DFT results

Within HSE06 + Boltzmann transport with a constant mean free path, BiReO4 (space group Cmcm, No. 63) (r2SCAN structure, axes a < c < b) (remark: not checked against measurements) is found to have a transverse orbital magnetoresistance Δρ/ρ at Bλ = 100 T nm (averaged over three axes) of 0.68 %, a transverse orbital magnetoresistance Δρ/ρ at Bλ = 1000 T nm (averaged over three axes) of 26 %, a longitudinal orbital MR (three-axis average, field × mean free path = 100 T nm) of 0.66 % and a longitudinal orbital MR (three-axis average, field × mean free path = 1000 T nm) of 11 %. An inhibitor layer of trimethoxy(propyl)silane (bound by Si(nPr)(OMe)3 + H* → SiC5H13O2* + CH4O) on a-TiO2 slab with 4.1 surface OH per nm² (1.46 nm² cell) was studied in HSE06-D3(BJ)//r2SCAN+rVV10 (remark: r2SCAN+rVV10 missed its lab check on layers' densities and losses; one patch of a glass that a learned potential made; sensitive to the site), where its reaction energy per added molecule from 0 to 0.7 per nm² equals -1.37 eV, its reaction energy per added molecule from 0.7 to 1.4 per nm² equals -1.16 eV, its reaction energy per added molecule from 1.4 to 2 per nm² equals -0.77 eV and its reaction energy per added molecule from 2 to 2.7 per nm² equals -0.37 eV. Within PBEsol + Boltzmann transport with a constant mean free path, KNb4O5F (space group P4/mmm, No. 123) (r2SCAN structure) (remark: the same calculation in r2SCAN missed its lab check; so anisotropic that a polycrystal's value can lie far from the mean) is found to have an effective carrier density derived from the magnitude of the averaged Hall coefficient at 295 K of 1.90 ×10²² cm⁻³ and a Hall mobility μH at 295 K per nanometer of mean free path of 1.06 cm²/Vs. Within RPBE//rev-vdW-DF2, CHNH* → CH* + NH* on Si-terminated PtSi(011) (b < a < c) (remark: not checked against measurements; the surface itself rearranges) is found to have a reaction energy with each species adsorbed separately of 0.86 eV. a freestanding HfO2 membrane with (001) faces and 7 cation layers, derived from the monoclinic P21/c polymorph (bare) was studied in r2SCAN+rVV10 (remark: not checked against measurements), where its average Bader charge per cation in cation layer 1 from each surface, both sides averaged equals 2.59 e, its average Bader charge per cation in cation layer 2 from each surface, both sides averaged equals 2.65 e, its average Bader charge per cation in cation layer 3 from each surface, both sides averaged equals 2.65 e and its average Bader charge per cation in cation layer 4 from each surface, both sides averaged equals 2.65 e. Within hybrid DFT (HSE06), wurtzite AlN alloyed with Er at 41.7% of the cation sites (stress-free, one quasi-random Al28Er20N48 cell) is found to have a vL along c at constant D of 6.15 km/s. Within scalar-relativistic r2SCAN, an isolated pair of neutral Te and Pt atoms (lowest electronic state found, positive if the Pt end is positive) is found to have a dipole moment at R = 0.9 Å of -3.30 D, a dipole moment at R = 1 Å of -2.00 D, a dipole moment at R = 1.1 Å of -0.61 D, a dipole moment at R = 1.2 Å of -1.35 D, a dipole moment at R = 1.3 Å of -0.88 D and a dipole moment at R = 1.4 Å of -0.27 D. Within DFT (r2SCAN), Ru_Al at the Σ5 (310)[001] STGB in L1₂ Al3Sc (substituting for Al 1.9 Å from the boundary plane, one solute atom per 1.06 nm²) (remark: not checked against measurements) is found to have an E_seg relative to a substitutional site in bulk Al3Sc (negative if bound) of -0.43 eV. the reaction Rh(acac)3* + O* → Rh(CH3C(O)CHC(CH2)O)(acac)2* + OH* on Rh(111) precovered with 5.1 O per nm² (1.57 nm² cell, acac: acetylacetonate) was studied in rev-vdW-DF2 (remark: this method missed its lab check on clean surfaces' barriers), where its Ea relative to separately adsorbed reactants equals 1.31 eV. Within r2SCAN+rVV10, one Xe atom in low-density non-crystalline SiO2 (at one cell's bottleneck, in a ring of 9 Si and 9 O atoms, centred 2.56 Å from the nearest atom of the undisturbed glass, closest contact Xe to O 2.98 Å, at the transition state) (remark: the glass is a bond-switching model) is found to have a Bader effective charge of xenon of 0.04 e, a maximum displacement magnitude among the glass matrix atoms of 0.43 Å and an E_strain (glass) of 0.31 eV. Within HSE06 on r2SCAN geometries, a Ga atom (bonded to 4 O; to 5 O without the defect; 2.20 Å from the defect) at an O vacancy holding one H (charge +1; as H on metal; the missing O was bonded to 1 In, 2 Ga and 1 Zn; nearest metals Ga at 1.9 Å, Ga at 2.2 Å, In at 2.3 Å, Zn at 2.5 Å and Ga at 3.0 Å) in low-density amorphous structure of InGaZnO4 at 4.75 grams per cubic centimetre (remark: such values missed their lab check; a learned potential made the glass) is found to have a quadrupole interaction constant C_Q of the ⁷¹Ga nucleus of -28.1 MHz. O loss from COCl2⁺ to give CCl2⁺ in the gas phase was studied in ωB97M-V//ωB97X-D3(BJ) (remark: not checked against measurements), where its E_diss at 0 K equals 4.95 eV. CH2CO on the (111) surface of platinum was studied in rev-vdW-DF2, where its change in zero-point vibrational energy (ZPVE) upon adsorption equals 0.09 eV, its net charge of the adsorbed species by Bader analysis equals 0.01 e, its adsorption-induced work function change at a coverage of one adsorbate per 1.29 nm² equals -0.11 eV and its largest harmonic frequency of the adsorbed species equals 3013 1/cm. (100) cleavage of NiSi (space group Pnma, No. 62) (MnP-type structure, axes b < a < c, cut between atomic planes 0.87 Å apart, with Ni outermost on one side and Si on the other) was studied in DFT (r2SCAN), where its dangling-bond density of the as-cut surface equals 53.7 per nm² and its longitudinal stiffness coefficient C_nnnn along the plane normal n equals 309 GPa. Within LAK + Landauer transport, the fcc copper (111) junction containing 12 fluorine atoms per square nanometre at the interface (listed from the bottom up, close-packed rows parallel, the two leads aligned) (remark: the same calculation in r2SCAN missed its lab check on sharp joins of pure metals; an idealized interface) is found to have a RA product of 8.00 fΩ m², an average probability of electron reflection of 89.9 % and a specific Landauer conductance (per unit area) of 0.1124 ×10¹⁵ S/m². Pd(CH3N5)(OH)(H2O)2⁺ (aq) (square planar, singlet, ligand bound by 1 ring N, protonated at ring N; ligand, in any protonation state: 5-aminotetrazolate) was studied in B3LYP-D4/C-PCM with no outer waters, where its O–H bond length of the H with the most positive partial charge equals 0.974 Å, its zero-point energy equals 342.1 kJ/mol and its coordination number of palladium equals 4. wurtzite AlN alloyed with Ga at 66.7% of the cation sites (stress-free, one quasi-random Ga32Al16N48 cell) was studied in r2SCAN+rVV10, where its volume per cation site equals 21.99 Å³, its lattice parameter ratio c/a equals 1.623 and its mean internal coordinate u equals 0.3778. The reaction Si2Cl6 → Si2Cl5* + Cl* on bare W(110) (1.13 nm² cell) was studied in RPBE//r2SCAN+rVV10 (remark: not checked against measurements), where its reaction energy before product desorption, relative to the separated reactants equals -1.50 eV. Trichloro(cyclopentadienyl)hafnium adsorbed on hydroxylated monoclinic ZrO2(-111), with 4.5 bridging OH per nm² (1.33 nm² cell, gas at 10 Pa) was studied in transition-state theory on r2SCAN+rVV10 (remark: not checked against measurements; includes a rearrangement of the surface), where its log10 of the equilibrium fractional coverage by the intact molecule at 250 °C, ignoring reactions equals 0.0. The band of the rock of AsH2 bonded to Si (one mode per cell) at the reacting site after the step AsH3(g) → AsH2* + H* (at the two atoms of one dimer (bare Si and bare Si)) on clean 2×1-reconstructed Si(001) surface (2.4 nm² cell) was studied in rev-vdW-DF2 (remark: not checked against measurements; the product may have lower forms), where its out-of-plane IR intensity per cell equals 2.0 km/mol. A (3-1-20)-oriented surface of Ru (space group P6_3/mmc, No. 194) (unreconstructed, terrace ending in a close pair of planes, vicinal to (10-10), second lowest-energy edge termination in PBEsol, whose least coordinated atom is Ru with 5 neighbours) was studied in LDA on rescaled PBEsol geometries (remark: not checked against measurements), where its specific surface energy equals 4.05 J/m². Within r2SCAN+rVV10, Al single atom + V_Se(top) in free-standing InSe monolayer (where it lands from below) is found to have a net atomic charge of Al from Bader analysis of 0.88 e, a local magnetic moment on the Al atom from Hirshfeld partitioning of 0.01 μ_B, a net magnetic moment (spin) of 1 μ_B and a distance of closest approach between Al and Se atoms of 2.70 Å. Within hybrid DFT (HSE06), interstitial H in a stack of monoclinic HfO2(010) between Mo(110) electrodes with 5.6 more O per nm² (7.8 Å from the electrode's outer plane at interface 1, in the monoclinic HfO2, 9.4×10¹³ per cm²) (remark: one site in one model; only one void was searched; not checked against measurements) is found to have a formation energy with EF at the electrode Fermi level, relative to H2 molecules of 1.34 eV. The (10-12) surface of VSi2 (space group P6222) (outer planes as cut: Si/Si2/Si/Si at depths of 0.0/0.4/0.9/1.2 Å) was studied in RPBE//rev-vdW-DF2 (remark: not checked against measurements), where its work function equals 4.86 eV. In the lab, VSi2 (P6222) shows a work function of 3.2 eV (298 K). A nearest-neighbor Mg(Si)–H(i) pair in 4H-SiC (4H polytype, charge 0, spin 1/2, on the quasi-cubic site of Si, about C1 symmetry, nucleus: H with 1 C at 1.08 Å and 1 Mg at 1.75 Å, part of the defect, 3.04 Å from the atom with the most spin) was studied in hybrid DFT (HSE06), where its A_iso(¹H) equals 0.24 MHz, its electron–nuclear dipolar coupling A_dip of ¹H (A∥ = A_iso + 2A_dip) equals 1.51 MHz and its atomic spin population (Voronoi partitioning) equals 0.004 electrons. The reaction ethanedithiol → C2H5S2* + H* (by S-H scission, with the H going to the surface's N; ethanedithiol = 1,2-ethanedithiol) on clean TiN (100) facet (1.16 nm² cell) was studied in r2SCAN+rVV10 (remark: not checked against measurements), where its reaction energy before product desorption, relative to the separated reactants equals -1.53 eV. Within CCSD(T)//ωB97X-D3(BJ), gaseous TiF3(NH3) (name: amminetrifluorotitanium) (remark: not checked against measurements; a large triples correction) is found to have a vertical ionization energy of 7.86 eV. the reaction Mo(CH2CHCH2)Cp(CO)2* → Mo(CH2CHCH)Cp(CO)2* + H* on Mo(110) was studied in r2SCAN+rVV10//rev-vdW-DF2 (remark: the same calculation in rev-vdW-DF2 missed its lab check; it probably has a faster way to split), where its transition-state energy relative to the adsorbed reactant equals 0.91 eV and its transition-state energy referenced to the vapor-phase reactant equals -4.83 eV. gaseous SbHF (name: fluorohydridoantimony) was studied in ωB97X-D3(BJ), where its E_ZPE equals 0.203 eV. Within r2SCAN+SOC, Zr4Al3 (space group P6/mmm, No. 191) (r2SCAN structure) is found to have an a-axis ρ₀λ figure of merit in the constant-mean-free-path approximation of 21.9 ×10⁻¹⁶ Ω m², a ρ₀λ product along c (constant mean free path approximation) of 12.2 ×10⁻¹⁶ Ω m² and a ratio λ/⟨σ⟩ of mean free path to direction-averaged conductivity (constant λ) of 17.3 ×10⁻¹⁶ Ω m². Within r2SCAN ΔSCF on HSE06 geometries, an O atom (bonded to 1 Si at 1.67 Å, 1 Hf at 2.14 Å and 1 Zr at 2.19 Å; 2.1 Å from the defect's centre; 0.5 Å into the orthorhombic Hf0.5Zr0.5O2 from the interface) at an O vacancy (charge +2; 0.3 Å into the orthorhombic Hf0.5Zr0.5O2 from the interface) in a stack of (100)-oriented orthorhombic Hf0.5Zr0.5O2 on amorphous SiO2 (remark: atoms' shifts narrowly missed their lab check; one small model of the interface; the alloy is an ordered stand-in; includes a wider rearrangement of the stack; atoms move off their sites; the defect has rebonded away from its first site) is found to have a ΔBE (O 1s, same atom, with defect minus without) of 1.79 eV. A (310)-oriented surface of CoSi (space group P2_13, No. 198) (outer planes as cut: Co/Si/Co/Co at depths of 0.0/0.3/0.4/0.5 Å) was studied in RPBE//rev-vdW-DF2 (remark: not checked against measurements), where its specific surface energy (at mid-range chemical potentials) equals 2.22 J/m².